First-principles data

[r2SCAN meta-GGA] Ti2CoCu (No. 225), Cd dopant on a Cu site (Cd_Cu), 1 in 8: lattice constant a = 6.042 angstrom, avg. dopant–NN distance (8 neighbors) = 2.720 angstrom, relative variation of the volume per atom = 2.000 %
[r2SCAN meta-GGA] Be2ZnSe3 (No. 9), Sb dopant on a Se site (Sb_Se) (site 1 of 3), 1 in 18: net spin magnetic moment per cell = 0.998 μB, maximum local spin moment = 0.244 μB
[r²SCAN+D3(BJ)] Zn3Ga2Ge3N8 (P-4), neutral Ge vacancy (site 2 of 2), 32-atom cell: net spin magnetic moment per cell = 4 μB, maximum local spin moment = 0.606 μB
[PET-OMAD-S (machine-learned potential)] Sr2MgZn (No. 160), Sn dopant on a Mg site (Sn_Mg), 1 in 7: substitution energy = -1.39 eV
[PET-OMAD-S (machine-learned potential)] Ti4MoIr3 (I4/mmm): min. optical phonon freq. at Γ (imag. as negative) = 112.0 cm-1
[DFT (PBEsol)] Nb3S4 (P63/m), Pt substituting for Nb, 1 in 12: substitution energy = 3.02 eV
[PET-OMAD-S (machine-learned potential)] InHBr (No. 12), (0 0 1) surface plane, 4.5 Å film: surface energy = 0.09 J/m²
[r2SCAN meta-GGA] Ti5Rh4Pt (No. 123), (1 1 0) surface plane, 8.2 Å film: average nearest-neighbour interatomic distance = 2.605 angstrom, slab thickness between the outermost nuclei = 6.665 angstrom, minimum distance between any two atoms = 2.519 angstrom
[DFT (PBEsol)] SnSe, Ga dopant on a Sn site (Ga_Sn) in a sheet, 1 in 18: calculated largest energy gap near the Fermi level = 0.406 eV, calculated highest occupied to lowest unoccupied eigenvalue gap = 0.000 eV
[MS-PBEl] Ti3As (No. 82), Ge dopant on an As site (Ge_As), 25% Ge: D(E) averaged from about 0.4 eV below to about 0.4 eV above EF = 0.867 states/eV per atom
[r2SCAN meta-GGA] LaCu4In (No. 65): lattice constant a = 5.200 angstrom, lattice parameter b = 9.441 angstrom, c = 4.259 angstrom, crystal density = 8.067 g/cc, average nearest-neighbour interatomic distance = 2.648 angstrom, average bond length from In to its 8 closest atoms = 2.734 angstrom
[HSE12+SOC] CsPdCl3 (No. 72): calculated bandgap energy = 3.73 eV
[r²SCAN+D3(BJ)] TiBi (No. 129), isolated sheet, 3 layers: average nearest-neighbour interatomic distance = 2.894 angstrom, height difference Δz between the highest and lowest atoms = 20.31 angstrom, mean layer spacing = 7.859 angstrom
[r2SCAN meta-GGA] Nb3Mo4 (No. 160), neutral missing Nb atom (V_Nb) (site 2 of 3), 28-atom cell, Mo-rich (remark: doubtful): formation enthalpy = 3.39 eV
[LDA (VWN)] Ni5As (C2/m), (110) surface, 8.1 Å film (remark: doubtful: it includes the strain energy of another functional's geometry): surface energy = 2.04 J/m²
[MACE-MPA-0 (machine-learned potential)] Nb2Ir6Al3Si (No. 107): atomic volume = 14.3 Å^3/atom